DFT results

At the HSE06 on r²SCAN geometries level, an O atom (bonded to 3 Ga; 3.45 Å from the defect) at an O vacancy (charge +2; the missing O was bonded to 2 Ga and 1 Zn; nearest metals Zn at 2.1 Å, Ga at 2.7 Å, Ga at 2.9 Å, Ga at 3.3 Å and Ga at 3.3 Å) in amorphous InGaZnO_x (In/Ga/Zn molar ratio 1/2/1) (remark: such values missed their lab check; a learned potential made the glass; includes a lasting rearrangement of the glass) shows a ¹⁷O C_Q of 5.74 MHz. At the r²SCAN-D4//ωB97X-D3(BJ) level, gaseous Hf(SiMe3)Cl3 (name: trichloro(trimethylsilyl)hafnium) (remark: not checked against measurements) shows an ionization energy without geometry relaxation of 8.34 eV, a first adiabatic ionization energy of 7.70 eV, a VEA of 0.72 eV, an electron affinity (adiabatic) of 1.11 eV and a vertical detachment energy (VDE) of the anion of 1.83 eV. At the rev-vdW-DF2 level, the surface reaction CHC(C)O_ads → CCO_ads + CH_ads over Ir(211) (remark: not checked against measurements) shows a ΔE of reaction with adsorbates at infinite separation of -0.02 eV. According to r²SCAN+rVV10, the reaction B-N + H2O → B-OH + H-N of one molecule with one B-N bond in amorphous Si₂₈B₂₄N₅₄C₈H₁₀ cell representing SiBCN with 8 at.% H (site: one bond selected for low TS energy, length: 1.45 Å, attacked B neighbours: 3 N, leaving N neighbours: 1 H + 2 B, angles to the bond at N: 104°, 118°) (remark: barely checked against measurements; the glass is a bond-switching model; other bonds change too; this glass's gap and easiest reactions may be those of defects; probably about 0.2 eV too low, to judge by coupled cluster on molecules; includes the molecule's move from another atom, where it may react more easily; the attacked bond doesn't fully break) has an activation energy E_a from the lowest-energy pre-reaction state at the bond of 0.81 eV. At the transition-state theory on optB88-vdW//r²SCAN+rVV10 level, the reaction Ru(tmm)(CO)3 → Ru(tmm)(CO)2* + CO (Ru(tmm)(CO)3 = tricarbonyl(trimethylenemethane)ruthenium) at a full inhibitor layer of (dimethylamino)trimethylsilane (bound by SiMe3(NMe2) + H* → SiC3H9* + C2H7N; 2.5 per nm²), less one molecule per cell, on a-HfO₂ with an OH site density of 6.7 sites/nm² (surface cell area 1.19 nm², p = 10 Pa) (remark: not checked against measurements; one patch of a glass that a learned potential made; with estimated vibrations) shows an Arrhenius activation energy for product desorption into the gas phase at 250 °C of 0.30 eV and a log10 of the first-order rate constant for desorption of the gaseous product in s⁻¹ at 250 °C of 11.0. According to ωB97M-V//ωB97X-D3(BJ), the gas-phase dissociation GaF(NH2)⁺ → Ga(NH2)⁺ + F (remark: not checked against measurements) has a dissociation energy at 0 K of 4.08 eV. At the rev-vdW-DF2 level, CH₂CO(ads) → CHCO(ads) + H(ads) on the Ru(10-11) surface (remark: not checked against measurements) shows a ΔE of reaction with adsorbates at infinite separation of -0.23 eV. At the PBE0-D3(BJ) level, the gas-phase reaction SiMe3 → SiMe2 + Me shows a BDE_298 of 281.7 kJ/mol and a reaction entropy change at 298 K, 1 bar of 160 J/(mol K). According to optB88-vdW//rev-vdW-DF2, CNH₂(ads) → CNH(ads) + H(ads) on the Mo(110) surface (remark: the same calculation in rev-vdW-DF2 missed its lab check) has an activation energy from the adsorbed reactant of 1.17 eV. According to HSE06, K on Ga's site in zinc-blende GaAs in F-43m (charge -2, K relaxed off the site) (remark: from a small supercell, whose images affect the defect strongly) has a shortest K–As distance among the neighbors of K and of its initial site of 2.87 Å and a length of each of the 2nd through 4th shortest K–As contacts, counting neighbors of K and of its unrelaxed position of 2.91 Å. At the ωB97X-D3(BJ) level, gaseous NiCp(OH) (name: (cyclopentadienyl)(hydroxo)nickel) shows a distance from the Ni centre to the nearest ligand C atom of 2.151 Å, a maximum Ni–C distance (central atom to ligand) of 2.182 Å, a d(Ni–O) of 1.759 Å and a ∠Cp–Ni–O of 165 deg. According to HSE06-D3(BJ)//r²SCAN+rVV10 with a ωB97M-V cluster correction, the etch step (*O)SiF3 + HF(g) + H2O(g) → *OH + H2O(g) + SiF4(g) (HF breaking the last Si-O back bond, with H2O as the proton's relay; once the site has reacted with 2 HF) on amorphous SiO₂ with 1.4 × 10¹⁴ free OH groups/cm² (scission of the 1.59 Å bond at the Si with starting bonds Si-F 1.56, 1.57, 1.58 Å and Si-O 1.59 Å, in-plane cell area 1.45 nm²) (remark: not checked against measurements; one patch of a glass that a learned potential made; one site of one small amorphous model; the surface is metastable, as it has a lower form) has a net energy change from isolated reactants to isolated products of 0.00 eV, a reaction energy from separated reactants to adsorbed products of -1.00 eV and an E_des (both gaseous products together) of 1.01 eV. At the r²SCAN+rVV10 level, a free-standing fluorite (Fm-3m) CeO₂(100) slab with 6 cation layers (adsorbate density 1 H₂O/29 Å² on each face) (remark: not checked against measurements; sensitive to the arrangement of H; the k-mesh can miss a band edge) shows a mean ionization potential (IP) of the top and bottom surfaces of 6.61 eV, an electron affinity averaged over both surfaces of 4.48 eV and a calculated band-gap energy (counting any surface states) of 2.13 eV. According to harmonic transition-state theory on rev-vdW-DF2, the splitting of surface-bound MoO(NH)Cl₄ into surface-bound MoO(NH)Cl₃ and one chlorine adatom on the (001) face of beta-Mo₂N terminated by molybdenum and nitrogen (remark: this method missed its lab check on barriers) has a log10(k_1/s⁻¹), forward step, T = 200 °C of 12.2, a log10(k_1/s⁻¹), forward step, T = 300 °C of 12.3, a log10(k_1/s⁻¹), forward step, T = 400 °C of 12.3 and a log10 of the reverse rate constant in s⁻¹ at 300 °C, per site at unit coverages of -10.1. At the RPBE//rev-vdW-DF2 level, CHC(C)O adsorbed on Rh(211) precovered with 5.6 O per nm² (1.07 nm² cell) (remark: the same calculation in rev-vdW-DF2 missed its lab check on clean surfaces; the search may have missed a lower arrangement of the layer) shows an E_form (ref. CH₄(g), H₂O(g), H₂(g)) of 5.51 eV and a coverage-induced change in adsorption energy from the clean surface (positive if weaker) of 0.90 eV. According to PBEsol ΔSCF on r²SCAN+rVV10 geometries, an Al atom (bonded to 3 C, and to N of the surface) of intact adsorbed AlMe3 on clean AlN(10-10) slab (coverage 1.08 × 10¹⁴ cm⁻²) (remark: its lab check passed, but had no case like this; at best metastable, as a reacted form is lower) has a ΔBE(Al 2p3/2) vs. the substrate peak of 0.24 eV.